Computed values

Within rev-vdW-DF2, the reaction Ru(C2H5)Cp(CO)2* → Ru(C2H4)Cp(CO)2* + H* on Ru(10-11) is found to have a C-H separation at the saddle point for the dissociating bond of 1.55 Å, a magnitude of the imaginary frequency at the transition state in the rigid-slab approximation of 862 1/cm, a net QTAIM charge on the adsorbate in the transition state of -1.19 e and a ZPE correction to Ea,fwd of -0.16 eV.
the conversion of adsorbed ethylcyclopentadiene to surface-bound ethylcyclopentadienyl and atomic hydrogen on Rh(211) (EtCpH: 1-ethylcyclopentadiene) was studied in rev-vdW-DF2, where its C-H separation at the saddle point for the dissociating bond equals 1.55 Å, its magnitude of the imaginary frequency at the transition state in the rigid-slab approximation equals 824 1/cm, its net QTAIM charge on the adsorbate in the transition state equals -0.09 e and its ZPE correction to Ea,fwd equals -0.13 eV.
the elementary step CH2CCH* + O* → CH2CC* + OH* on Mo(111) was studied in rev-vdW-DF2, where its C-H separation at the saddle point for the dissociating bond equals 1.41 Å, its H···O distance in the TS geometry (bond making) equals 1.31 Å, its magnitude of the imaginary frequency at the transition state in the rigid-slab approximation equals 1526 1/cm, its net QTAIM charge on the adsorbate in the transition state equals -2.35 e and its ZPE correction to Ea,fwd equals -0.09 eV.